{"compound": "monoclinic W2VGe3Si3", "space_group": "Cm", "system": "Al_{Si} center (next to 2 Ge, 3 Si, 2 V and 3 W), sublattice concentration 1/9", "method": "r²SCAN+SOC", "remark": "doubtful: it includes the strain energy of another functional's geometry", "ΔE_sub [eV]": 0.08}
{"compound": "NaNO2", "space_group": "Imm2", "method": "HSE06@PBE", "computed Eg (direct) [eV]": 4.534, "measured": "optical gap 3.14 eV (single crystal, 298 K, approximate, optical absorption edge)"}
{"compound": "orthorhombic InBF4", "space_group": "Pnma", "system": "neutral V_{F} center (site 2 of 3), supercell of 24 atoms", "method": "WC", "cell spin magnetic moment [μB]": 1, "maximum spin magnetic moment on a single atom [μB]": 0.478}
{"compound": "SrAl2Si2", "space_group": "P-3m1", "system": "(11-20) surface, 4.2 Å film", "method": "PBE", "ionization energy [eV]": 3.76}
{"compound": "triclinic Si4CGe3", "space_group": "P1", "system": "N_{C} center, sublattice concentration 1/4", "method": "LDA", "a [Å]": 3.738, "b lattice parameter [Å]": 6.341, "c-axis lattice parameter [Å]": 6.341, "mean dopant-site bond length (CN = 4) [Å]": 2.122, "volume change per atom [%]": 0.447}
{"compound": "rhombohedral HfTi4N5 (hafnium titanium nitride)", "space_group": "R-3m", "method": "PBE", "density of states within about 0.4 eV of the Fermi energy [states/eV per atom]": 0.404}
{"compound": "orthorhombic SnGeSi2O8", "space_group": "Cmmm", "system": "neutral Ge_{Si} center, 24-atom supercell, referenced to the pure elements", "method": "PBE+D3(BJ)", "energy of formation [eV]": 3.14}
{"compound": "SnGe3S4", "space_group": "Pm", "system": "neutral S vacancy (site 2 of 4), 32-atom cell, from the pure elements", "method": "PET-OMAD-S (machine-learned potential)", "remark": "doubtful: it includes the strain energy of another functional's geometry", "energy of formation [eV]": 2.38}